Simulation summary

carbon substituted for silicon at the (101) twin boundary in MnP-structured NiSi, most compressed Si substitutional site, solute coverage 1/1.01 nm⁻² / r²SCAN (remark: not checked against measurements) / bulk-to-segregation-site energy difference for the solute, substitutional in bulk NiSi as reference (negative = exothermic segregation): -0.35 eV